r²SCAN+rVV10 predicts that Hf(NMe2)4 adsorbed on GaN(0001), with three F for every four top Ga atoms (coverage 0.95 per nm², intact) (remark: partly dissociated, with a bond stretched by over 18%; the slab has an unscreened polarization field; a bond of the surface opens) has a length of the shortest adsorbate-to-surface Hf-F bond of 2.14 angstrom, a length of the shortest adsorbate-to-surface N-Ga bond of 2.02 angstrom, a largest Δr(Hf–N) upon adsorption of 0.378 angstrom, a largest Δr(C–N) upon adsorption of 0.053 angstrom and a largest Δr(C–H) upon adsorption of -0.010 angstrom.